We ran PBE-D3 on Be ZIF with F at position 2 and N at 4 and 5 and found that its bulk modulus under hydrostatic strain is 14.5 GPa, its ε_s is 1.92 and its maximum diameter of a sphere that can be included is 10.5 Å.
We ran PBE-D3 on beryllium zeolitic imidazolate framework with chlorine in the 2-position and hydrogen in the 4,5-positions and found that its bulk modulus under hydrostatic strain is 14.4 GPa, its refractive index is 1.422 and its ε_s is 2.21.
When InY[Ir(CN)6]2 under +0.5% strain is calculated with PBE-D4, the bulk modulus under hydrostatic strain is 32.8 GPa, the E_bind(H2O) is 35.6 kJ mol⁻¹ and the calculated density is 2.34 g cm⁻³.
When zinc zeolitic imidazolate framework with the CH3 group in the 2-position and hydrogen in the 4,5-positions is calculated with PBE-D3, the bulk modulus under hydrostatic strain is 8.52 GPa, the ε_s is 2.08 and the calculated density is 0.912 g cm⁻³.
When ZSM-22-type SiO2 (TON) with 0 CF2 linkages is calculated with PBE-D3, the bulk modulus under hydrostatic strain is 22.3 GPa, the ε_s is 3.62 and the E_bind(H2O) is 32.9 kJ mol⁻¹.
When LaY[Rh(CN)6]2 is calculated with PBE-D4, the bulk modulus under hydrostatic strain is 20.9 GPa, the E_bind(H2) is 10.3 kJ mol⁻¹ and the maximum diameter of a sphere that can be included is 4.25 Å.
We ran PBE-D4 on ITW-framework SiGeO4 with 12 bridging CF2 groups and found that its bulk modulus under hydrostatic strain is 30.4 GPa, its ε_s is 4.57 and its calculated density is 2.76 g cm⁻³.
When zinc zeolitic imidazolate framework with fluorine in the 2-position and chlorine in the 4,5-positions is calculated with r2SCAN-D4, the bulk modulus under hydrostatic strain is 6.63 GPa and the maximum diameter of a sphere that can be included is 8.29 Å.
When LAU-type SiGeO4 containing 1 sulfur bridges is calculated with the DFT code (rVV10), the bulk modulus under hydrostatic strain is 24.0 GPa, the refractive index is 1.519 and the ε_s is 4.20.
We ran PBE-D3 on GaIn[Ir(CN)6]2 and found that its bulk modulus under hydrostatic strain is 38.1 GPa, its E_bind(H2O) is 31.8 kJ mol⁻¹ and its maximum diameter of a sphere that can be included is 3.86 Å.
We ran PBE-D3 on InY[Ir(CN)6]2 and found that its bulk modulus under hydrostatic strain is 32.6 GPa, its E_bind(H2O) is 37.4 kJ mol⁻¹ and its calculated density is 2.35 g cm⁻³.
We ran r2SCAN-D4 on SiO2 (ATO framework) with 6 NH linkages and found that its bulk modulus under hydrostatic strain is 32.7 GPa.
We ran PBE-D4 on magnesium zeolitic imidazolate framework with hydrogen in the 2-position and chlorine in the 4,5-positions and found that its bulk modulus under hydrostatic strain is 3.91 GPa, its ε_s is 2.33 and its maximum diameter of a sphere that can be included is 8.68 Å.
We ran PBE-D3 on GaIn[Co(CN)6]2 and found that its bulk modulus under hydrostatic strain is 37.6 GPa, its E_bind(H2O) is 31.2 kJ mol⁻¹ and its maximum diameter of a sphere that can be included is 3.68 Å.
When Zn ZIF with Br at position 2 and N at 4 and 5 is calculated with r2SCAN-D4, the bulk modulus under hydrostatic strain is 10.9 GPa and the maximum diameter of a sphere that can be included is 10.1 Å.
When magnesium zeolitic imidazolate framework with fluorine in the 2-position and hydrogen in the 4,5-positions is calculated with the DFT code (rVV10), the bulk modulus under hydrostatic strain is 3.74 GPa and the calculated density is 0.747 g cm⁻³.
We ran PBE-D3 on zinc zeolitic imidazolate framework with chlorine in the 2-position and hydrogen in the 4,5-positions and found that its bulk modulus under hydrostatic strain is 8.84 GPa, its ε_s is 2.08 and its maximum diameter of a sphere that can be included is 11.1 Å.